First-principles data

At the HSE level, Al incorporated on the Ga sublattice complexed with a N self-interstitial in wurtzite GaN (P6_3mc, #186) (charge 0, spin 1/2, about C1 symmetry, nucleus: Ga with 4 N at 1.91 to 1.95 Å, 2.49 Å from the atom with the most spin) shows a ⁶⁹Ga nuclear quadrupole coupling eQV_zz/h of 30.9 MHz, an EFG asymmetry (Vxx − Vyy)/Vzz of 0.49, an integrated spin magnetization in the atom's Voronoi volume of 0.031 electrons, a net s-electron spin within the atom's projector augmented-wave sphere of 0.009 electrons, an atomic p spin population ρp (PAW sphere) of 0.023 electrons and a d contribution to the site's PAW-sphere spin magnetisation of 0.013 electrons.